Calculated properties

At the r2SCAN+U level, CrSiO₂ (space group P2/c) (remark: has imaginary modes) shows a softest phonon mode frequency (negative if unstable) of -98 1/cm. According to r2SCAN + spin-orbit coupling, holes in SbSeS5 (space group P1) has a Seebeck coefficient at 300 K and a carrier concentration of 1e+18 cm⁻³ of 682 uV/K, a Seebeck coefficient at 300 K and a carrier concentration of 1e+19 cm⁻³ of 484 uV/K, a Seebeck coefficient at 300 K and a carrier concentration of 1e+20 cm⁻³ of 287 uV/K and a Seebeck coefficient at 300 K and a carrier concentration of 1e+21 cm⁻³ of 94 uV/K.